[r²SCAN+rVV10] Sr6NiRh (C2/m, #12): log moment slope with log volume = 3.63, hydrostatic bulk modulus = 16.9 GPa